lanthanum tantalate (LaTaO<sub>4</sub>) [P2/c, #13]
functional: HSE06
calculated least direct gap: 5.82 eV

Na<sub>2</sub>ZrN<sub>2</sub> [P-3m1, #164]
functional: vdW-DF3-opt2
magnetic moment: 0.00 μB per atom

LaBiTe [P4/nmm, #129], (001) facet
functional: r2SCAN
adsorption energy of whole H2O in r2SCAN: -0.78 eV

Ba<sub>12</sub>V<sub>4</sub>O<sub>19</sub> [P4/m, #83]
functional: r2SCAN
shear modulus: 35 GPa
Young's modulus: 91 GPa

ordered AlSb<sub>0.5</sub>P<sub>0.5</sub> [I-42d, #122], (102) facet
functional: r2SCAN
surface energy: 0.79 J/m²

ordered Ba<sub>0.875</sub>Ca<sub>0.125</sub>O<sub>2</sub> [Cm, #8], (100) facet
functional: r2SCAN
surface energy: 0.35 J/m²

Co<sub>7</sub>Ni<sub>2</sub> [P-31m, #162], dilute Pd solute
functional: r2SCAN
heat of solution of Pd: 0.24 eV
heat of solution of Pd at saturation: 0.28 eV
change of volume by one atom of Pd: 5.2 Å³

Cd<sub>2</sub>Ge<sub>2</sub>AsP<sub>3</sub> [C2, #5]
functional: r2SCAN
density: 4.83 g/cm³
energy above competing phases: 3 meV/atom
cohesive energy: 3.03 eV/atom

Ta<sub>3</sub>Ge [P4<sub>2</sub>/n, #86], (110) facet
functional: r²SCAN+rVV10
work function: 3.82 eV

La16MnCu15Sb32 [I-42m]
functional: PBEsol
largest atomic moment: 3.41 μB
magnetisation: 0.00 T
size of the spin polarisation at Fermi level: 0.00 %
lead of parallel spins over the best other order: -8 meV per magnetic atom

K<sub>3</sub>Ca<sub>2</sub>SbO<sub>6</sub> [C2/m, #12]
functional: HSE06
calculated band gap: 4.60 eV

Zr<sub>36</sub>RhGe<sub>17</sub>N<sub>18</sub> [P-6m2, #187]
functional: r2SCAN
volume: 15.9 Å³ per atom

AgCu2PS4 [Pmn21]
functional: HSE06
volume: 18.9 Å³ per atom

RbPrB<sub>12</sub> [Fm-3m, #225]
functional: r2SCAN
density: 3.99 g/cm³
energy above competing phases: -78 meV/atom
states at Fermi level: 0.05 per eV per atom

Pt<sub>5</sub>B<sub>2</sub> [C2/c, #15]
functional: r2SCAN
magnetic moment: 0.00 μB per atom

MnH2P2O7 [C2/c, monoclinic]
functional: r²SCAN+U
magnetic moment: 0.00 μB per atom

Ta<sub>7</sub>Co<sub>6</sub> [R-3m, #166], compare: mixture
functional: RPBE
volume in RPBE: 14.63 Å³ per atom
formation energy in RPBE: -0.243 eV per atom
largest moment on an atom in RPBE: 0.00 μB

beta-zinc diphosphide, neutral zinc vacancy defect
functional: r2SCAN
change of the net moment by a vacancy: 0.00 μB

scandium oxysulfide (Sc<sub>2</sub>O<sub>2</sub>S) [P6<sub>3</sub>/mmc, #194], (21-30) facet
functional: r2SCAN
surface energy: 1.14 J/m²

CaAcIn [P63/mmc], (11-24) surface
functional: r2SCAN
work function: 3.03 eV

ZrNi<sub>2</sub>Ge<sub>3</sub> [I4/mmm, #139]
functional: r2SCAN
calculated band gap: 0.00 eV

Y<sub>8</sub>Rh<sub>5</sub>C<sub>12</sub> [C2/m, #12], (401) facet
functional: r2SCAN
surface energy: 1.77 J/m²

dinickel nitride (Ni<sub>2</sub>N) [Pnnm, #58], (111) facet
functional: r2SCAN
work function: 5.25 eV

Tl<sub>2</sub>Cu<sub>2</sub>Zr<sub>3</sub>Se<sub>8</sub> [C2/m, #12], neutral zirconium vacancy defect
functional: r²SCAN+rVV10
change of the net moment by a vacancy: 0.00 μB

TlAlSiO<sub>4</sub> [P2<sub>1</sub>/c, #14]
functional: r²SCAN+rVV10
calculated band gap: 3.93 eV

coesite (silica)
functional: HSE06
calculated band gap: 7.71 eV
measured: SiO2 (phase not stated): band gap = 9.0 eV (indirect)

PrPdAl [P-62m, #189]
functional: r2SCAN
volume: 21.4 Å³ per atom

Ti<sub>5</sub>Si<sub>4</sub> [Pnma, #62], dilute Ni solute
functional: PBEsol
heat of solution of Ni on Ti's site: -0.15 eV
heat of solution of Ni on Ti's site at saturation: 0.89 eV
change of volume by one atom of Ni on Ti's site: -7.5 Å³

L12 MnNi3 [Pm-3m], double counting: fixed, kelvin: 1000
functional: r²SCAN+DMFT at 1000 K with a fixed double counting
magnetic ions' share of the states at the poorer edge of the gap by DMFT, taken as 0 if there is no gap or a wide band sets it: 0.00 %

Ti3InO [Cmcm], (130) surface
functional: r2SCAN
adsorption energy of whole H2 in r2SCAN: -0.60 eV

SrNiIn<sub>4</sub> [Cmcm, #63]
functional: r²SCAN+rVV10
shear modulus: 34 GPa
Young's modulus: 86 GPa

Ca<sub>3</sub>Au<sub>2</sub>Bi<sub>2</sub> [Immm, #71]
functional: r²SCAN+rVV10
formation energy: -0.79 eV per atom